Calculated properties

HgNi2FeN [P4/mmm, tetragonal] by HSE06 (remark: doubtful) => calculated band gap 0.0 eV
Sr4SnTe5 [I4/mmm] by HSE06 => calculated band gap 1.2 eV